Simulation summary

compound	symmetry	method	result
CrFe3As4	Pm	r²SCAN	heat of formation -0.1 eV per atom
CuZn2Ga8	C2/m, #12	r²SCAN	NN Cu–Ga separation 2.50 Å; nearest-neighbour Zn–Zn distance 2.53 Å; NN Zn–Ga separation 2.57 Å
Cu2AgZn2	P4/mbm, #127	r²SCAN	volume-normalised absorption cross-section of a small spherical particle in water over 400–700 nm 17 μm²/μm³; volume-normalised absorption cross-section of a small spherical particle in water over 700–1350 nm 3.4 μm²/μm³
AuAsO4	I-4, #82	HSE	computed Eg^dir 3.92 eV; computed SOC-corrected band gap 3.69 eV; computed minimum direct band gap with spin-orbit coupling 3.85 eV
Mg3Pd2Cu	P4/mmm, #123	r²SCAN	interband ε2 at 3 eV 6.1; interband ε2 at 5 eV 3.9
Ca2VWO6	P21/c, #14	HSE	computed Eg^dir 1.49 eV; computed SOC-corrected band gap 1.20 eV
C2H9BKN	P21/c, #14	r2SCAN + spin-orbit coupling	spin-splitting energy ΔE (VB) 0.00 meV; valence-band spin-splitting constant 0.00 eV Å; conduction-band spin splitting Δc 0.00 meV; spin-splitting coefficient αCB 0.00 eV Å
CaPtSi	P21/c	r²SCAN	hyperbolic bandwidth 0.00 eV; average interband ε₂ between 800 and 2500 nm 25